Simulation summary

1. Rh2Se3 in Pbcn, no. 60: r2SCAN+rVV10 D_calc 8.11 g/cm^3, E_compound − E_competing phases -17 meV/atom, cohesive energy 4.47 eV/atom, DOS at E_F 0.06 per eV per atom
2. sudburyite (PdSb) in P63/mmc, no. 194: r2SCAN D_calc 9.19 g/cm^3, E_compound − E_competing phases -33 meV/atom, cohesive energy 3.75 eV/atom, DOS at E_F 0.41 per eV per atom; vs observed: density = 9.41 g/cm³ (sudburyite, calculated from X-ray cell)
3. MgAs2O6 in P-31m: r2SCAN D_calc 5.00 g/cm^3, E_compound − E_competing phases -49 meV/atom, cohesive energy 4.49 eV/atom
4. Er4O4S3 in Amm2, no. 38: r2SCAN D_calc 7.69 g/cm^3, E_compound − E_competing phases 31 meV/atom
5. AlRu2Sc in P4/mmm, no. 123: r2SCAN D_calc 7.73 g/cm^3, E_compound − E_competing phases 9 meV/atom, cohesive energy 5.68 eV/atom, DOS at E_F 0.87 per eV per atom
6. Zr2Nb2Rh in I4/mmm: r2SCAN D_calc 8.38 g/cm^3, E_compound − E_competing phases -9 meV/atom, cohesive energy 6.28 eV/atom, DOS at E_F 0.97 per eV per atom
7. LaAgO3 in Pnma: r2SCAN D_calc 6.87 g/cm^3, E_compound − E_competing phases 58 meV/atom, cohesive energy 5.00 eV/atom
8. Bi4As3S in Pm, no. 6: r2SCAN+rVV10 D_calc 8.40 g/cm^3, E_compound − E_competing phases 72 meV/atom, cohesive energy 2.85 eV/atom, DOS at E_F 0.43 per eV per atom